crystal  system  method  remark  E_ads (negative for stable adsorption) [eV]
[Al(NMe2)3]2 adsorbed on α-cristobalite SiO2(101) with 4.9 single silanols per nm²  coverage 0.61 per nm², intact  RPBE-D3//r²SCAN+rVV10  the same calculation in r2SCAN+rVV10 missed its lab check  -1.28